First-principles data

We ran B3LYP-D4/C-PCM with no outer waters on the water-solvated [Ni(C6H4O2)(H2O)4] complex (octahedral, triplet, ligand bound by 2 phenolic O; ligand, in any protonation state: catecholate) (remark: a structure keeps a stray imaginary mode) and found that its bond length from Ni to the ligand's phenolic O is 2.000 Å, its shortest Ni–O_w bond distance is 2.130 Å and its d_max(Ni–OH2) is 2.153 Å.